DFT results

Within transition-state theory on r2SCAN+rVV10, the reaction [C2H3O2]* + MoO2(acac)2 → acac* + [C2H3O2]MoO2(acac)* (MoO2(acac)2 = bis(acetylacetonato)dioxomolybdenum) at a full inhibitor layer of acetic acid (bound by AcOH → C2H3O2* + ½ H2; 7.4 per nm²), less one molecule per cell, on clean W(110) (A = 1.48 nm², P = 10 Pa) (remark: not checked against measurements; from a constrained structure, not a true saddle; its electronic state is in doubt; the final products' energy is unknown; with estimated vibrations) is found to have a log10 of the net rate per site in s⁻¹ at 150 °C, ignoring competing reactions of -74.1, a log10 of the net rate per site in s⁻¹ at 250 °C, ignoring competing reactions of -61.1 and a log10 of the net rate per site in s⁻¹ at 350 °C, ignoring competing reactions of -52.3.

Within transition-state theory on r2SCAN+rVV10, the reaction O-H* + MoCl5 → O-MoCl4* + HCl at a full inhibitor layer of FC6H4NH2 (bound by FC6H4NH2 + OH* → C6H5NF* + H2O; 3.6 per nm²), less one molecule per cell, on amorphous Al2O3 with 7.2 OH per nm² (1.11 nm² cell, gas at 10 Pa) (remark: not checked against measurements; one patch of a glass that a learned potential made; other bonds change too; the slab has a lower form; with estimated vibrations) is found to have a log10 of the net rate per site in s⁻¹ at 250 °C, ignoring competing reactions of 2.7, a log10 of the net rate per site in s⁻¹ at 400 °C, ignoring competing reactions of 2.0 and a log10 of the net rate per site in s⁻¹ at 550 °C, ignoring competing reactions of 1.5.

Within transition-state theory on rev-vdW-DF2//r2SCAN+rVV10, the reaction C4H7O2* → C3H7* + CO2 at a full inhibitor layer of butanoic acid (bound by nPrCOOH → C4H7O2* + ½ H2; 5.6 per nm²) on bare TiN(100) (1.78 nm² cell) (remark: r2SCAN+rVV10 missed its lab check on layers' densities and losses; a higher saddle may lie on the way; faster ways of decomposing weren't searched; the loss may only thin the layer; with estimated vibrations) is found to have a log10 of the net rate per site in s⁻¹ at 150 °C, ignoring competing reactions of -22.9, a log10 of the net rate per site in s⁻¹ at 250 °C, ignoring competing reactions of -16.0, a log10 of the net rate per site in s⁻¹ at 350 °C, ignoring competing reactions of -11.3 and a log10 of the net rate per site in s⁻¹ at 450 °C, ignoring competing reactions of -7.9.

The reaction [C8H17S]* + HfCp(NMe2)3 → NMe2* + [C8H17S]Hf(C5H5)(NMe2)2 (HfCp(NMe2)3 = (cyclopentadienyl)tris(dimethylamido)hafnium) at a full inhibitor layer of 1-octanethiol (bound by OctSH + OH* → C8H17S* + H2O; 4.2 per nm²), less one molecule per cell, on amorphous HfO2 surface with an OH density of 6.7 nm⁻² (A = 1.19 nm², P = 10 Pa) was studied in transition-state theory on rev-vdW-DF2//r2SCAN+rVV10 (remark: not checked against measurements; from a constrained structure, not a true saddle; one patch of a glass that a learned potential made; the separated products may be too high; with estimated vibrations), where its log10 of the net rate per site in s⁻¹ at 150 °C, ignoring competing reactions equals -15.2, its log10 of the net rate per site in s⁻¹ at 250 °C, ignoring competing reactions equals -13.7 and its log10 of the net rate per site in s⁻¹ at 350 °C, ignoring competing reactions equals -12.6.

Within transition-state theory on optB88-vdW//r2SCAN+rVV10, the reaction Ru(tmm)(CO)3 → Ru(tmm)(CO)2* + CO* (Ru(tmm)(CO)3 = tricarbonyl(trimethylenemethane)ruthenium) at a full inhibitor layer of HCOOH (bound by HCOOH → CHO2* + ½ H2; 6.7 per nm²) on bare Cu(111) (1.48 nm² cell, gas at 10 Pa) (remark: not checked against measurements; a lower path may exist; from a constrained structure, not a true saddle; the inhibitors move aside, over an unknown barrier; the product can fall back, so it assumes a further step that takes 1 s; with estimated vibrations) is found to have a log10 of the net rate per site in s⁻¹ at 150 °C, ignoring competing reactions of -22.0, a log10 of the net rate per site in s⁻¹ at 250 °C, ignoring competing reactions of -20.3 and a log10 of the net rate per site in s⁻¹ at 350 °C, ignoring competing reactions of -19.2.

The reaction MoH(C5H5)2* + H2 → MoH2(C5H5)* + CpH on amorphous TiO2 with 4.1 OH per nm², carrying the product of O-H* + MoCp2H2 → O-MoH(C5H5)2* + H2 (1.46 nm² cell, gas at 10 Pa) was studied in transition-state theory on rev-vdW-DF2//r2SCAN+rVV10 (remark: not checked against measurements; a lower path may exist; one patch of a glass that a learned potential made; the adsorbed and transition states count from slightly different forms of the surface; the reference surface relaxed to a lower form; the surface rearranged as it relaxed; with estimated vibrations), where its log10 of the net rate per site in s⁻¹ at 150 °C, ignoring competing reactions equals -16.2, its log10 of the net rate per site in s⁻¹ at 250 °C, ignoring competing reactions equals -12.6, its log10 of the net rate per site in s⁻¹ at 350 °C, ignoring competing reactions equals -10.2 and its log10 of the net rate per site in s⁻¹ at 450 °C, ignoring competing reactions equals -8.5.

Within transition-state theory on rev-vdW-DF2//r2SCAN+rVV10, the reaction O-H* + MoO2Cl2 → O-MoO2Cl* + HCl at a full inhibitor layer of 3-hexyne (bound by hexyne + H* → C6H11*; 2.8 per nm²), less one molecule per cell, on wurtzite CoO(0001) with 5.7 bridging OH per nm² (a model of cobalt's native oxide) (1.40 nm² cell, gas at 10 Pa) (remark: not checked against measurements; other bonds change too; this method nearly closes the oxide's gap; with estimated vibrations) is found to have a log10 of the net rate per site in s⁻¹ at 250 °C, ignoring competing reactions of 4.2, a log10 of the net rate per site in s⁻¹ at 400 °C, ignoring competing reactions of 4.2 and a log10 of the net rate per site in s⁻¹ at 550 °C, ignoring competing reactions of 4.1.

Within transition-state theory on r2SCAN+rVV10, the reaction [C8H20NSi]* + HfCp(NMe2)3 → NMe2* + [C8H20NSi]Hf(C5H5)(NMe2)2* (HfCp(NMe2)3 = (cyclopentadienyl)tris(dimethylamido)hafnium) at a full inhibitor layer of butyl(dimethylamino)dimethylsilane (bound by SiMe2(nBu)(NMe2) → SiC8H20N* + ½ H2; 1.9 per nm²) on bare Ru(0001) (1.57 nm² cell, gas at 10 Pa) (remark: not checked against measurements; from a constrained structure, not a true saddle; the final products' energy is unknown; with estimated vibrations) is found to have a log10 of the net rate per site in s⁻¹ at 150 °C, ignoring competing reactions of -31.4, a log10 of the net rate per site in s⁻¹ at 250 °C, ignoring competing reactions of -26.7 and a log10 of the net rate per site in s⁻¹ at 350 °C, ignoring competing reactions of -23.5.

The reaction O-H* + Mn(iPr-amd)2 → O-Mn(iPr-amd)* + HiPr-amd (Mn(iPr-amd)2 = bis(N,N'-diisopropylacetamidinato)manganese) at a full inhibitor layer of (dimethylamino)trimethylsilane (bound by SiMe3(NMe2) + H* → SiC3H9* + C2H7N; 0.7 per nm²) on methylated amorphous SiO2 with 2.8 Si-CH3/nm² and 1.4 OH/nm² (model of SiOCH) (A = 1.45 nm², P = 10 Pa) was studied in transition-state theory on ωB97M-V//r2SCAN+rVV10 (remark: not checked against measurements; from a constrained structure, not a true saddle; one patch of a glass that a learned potential made; the product can fall back, so it assumes a further step that takes 1 s; the slab may have a lower form; with estimated vibrations), where its log10 of the net rate per site in s⁻¹ at 150 °C, ignoring competing reactions equals 2.1, its log10 of the net rate per site in s⁻¹ at 250 °C, ignoring competing reactions equals 0.3 and its log10 of the net rate per site in s⁻¹ at 350 °C, ignoring competing reactions equals -0.4.

The reaction Ru(EtCp)2 → C14H17Ru* + H* (by C-H scission, with the H going to the surface's O; Ru(EtCp)2 = bis(ethylcyclopentadienyl)ruthenium) on (2×1)-O/Mo(110) with 1/2 ML of O at 3-fold sites (A = 1.12 nm², P = 10 Pa) was studied in transition-state theory on rev-vdW-DF2//r2SCAN+rVV10 (remark: this method missed its lab check on sticking probabilities; crowded by its periodic images; the product can fall back, so it assumes a further step that takes 1 s; with estimated vibrations), where its log10 of the net rate per site in s⁻¹ at 150 °C, ignoring competing reactions equals -5.5, its log10 of the net rate per site in s⁻¹ at 250 °C, ignoring competing reactions equals -7.2, its log10 of the net rate per site in s⁻¹ at 350 °C, ignoring competing reactions equals -8.3 and its log10 of the net rate per site in s⁻¹ at 450 °C, ignoring competing reactions equals -9.1.

The reaction Mo(cht)(CO)2* + H2 → Mo(cht)(CO)(H2)* + CO on Si(100)-(2×1), with one H on each dimer atom, carrying the product of Mo(cht)(CO)3 → Mo(cht)(CO)2* + CO (A = 1.18 nm², P = 10 Pa) was studied in transition-state theory on rev-vdW-DF2//r2SCAN+rVV10 (remark: not checked against measurements; the saddle may be that of another motion; with estimated vibrations), where its log10 of the net rate per site in s⁻¹ at 150 °C, ignoring competing reactions equals -16.2, its log10 of the net rate per site in s⁻¹ at 250 °C, ignoring competing reactions equals -12.1, its log10 of the net rate per site in s⁻¹ at 350 °C, ignoring competing reactions equals -9.2 and its log10 of the net rate per site in s⁻¹ at 450 °C, ignoring competing reactions equals -7.1.

Within transition-state theory on HSE06-D3(BJ)//r2SCAN+rVV10, the reaction HfCp(NMe2)3 → Hf(C5H5)(NMe2)2* + NMe2* (with further changes of bonds; HfCp(NMe2)3 = (cyclopentadienyl)tris(dimethylamido)hafnium) on amorphous InGaZnO4 surface with an OH density of 6.9 nm⁻² (A = 1.16 nm², P = 10 Pa) (remark: r2SCAN+rVV10 missed its lab check on sticking probabilities; a lower path may exist; crowded by its periodic images; one patch of a glass that a learned potential made; other bonds change too; the product can fall back, so it assumes a further step that takes 1 s; the slab has a lower form; with estimated vibrations) is found to have a log10 of the net rate per site in s⁻¹ at 150 °C, ignoring competing reactions of -12.2, a log10 of the net rate per site in s⁻¹ at 250 °C, ignoring competing reactions of -9.8, a log10 of the net rate per site in s⁻¹ at 350 °C, ignoring competing reactions of -8.3 and a log10 of the net rate per site in s⁻¹ at 450 °C, ignoring competing reactions of -9.3.

The reaction C4H9S* → C4H9* + S* at a full inhibitor layer of butanethiol (bound by BuSH → C4H9S* + ½ H2; 5.4 per nm²) on bare Pt(111) (1.67 nm² cell) was studied in transition-state theory on optB88-vdW//r2SCAN+rVV10 (remark: r2SCAN+rVV10 missed its lab check on layers' densities and losses; the loss may only thin the layer; the product can fall back, so it assumes a further step that takes 1 s; the products may lie far above their lowest places; the reference surface relaxed to a lower form; with estimated vibrations), where its log10 of the net rate per site in s⁻¹ at 150 °C, ignoring competing reactions equals -0.8, its log10 of the net rate per site in s⁻¹ at 250 °C, ignoring competing reactions equals -0.7, its log10 of the net rate per site in s⁻¹ at 350 °C, ignoring competing reactions equals -0.7 and its log10 of the net rate per site in s⁻¹ at 450 °C, ignoring competing reactions equals -0.7.

Within transition-state theory on r2SCAN+rVV10, the reaction [C6H5O]* + HfCl4 → Cl* + [C6H5O]HfCl3 at a full inhibitor layer of phenol (bound by phenol → C6H5O* + H*; 1.7 per nm²) on amorphous Si3N4, surface groups: 4.3 NH2/nm² + 4.3 NH/nm² (A = 1.16 nm², P = 10 Pa) (remark: not checked against measurements; its edge-sharing tetrahedra may be unusually reactive; one patch of a glass that a learned potential made; the slab has a lower form; with estimated vibrations) is found to have a log10 of the net rate per site in s⁻¹ at 150 °C, ignoring competing reactions of -12.4, a log10 of the net rate per site in s⁻¹ at 250 °C, ignoring competing reactions of -7.5 and a log10 of the net rate per site in s⁻¹ at 350 °C, ignoring competing reactions of -4.2.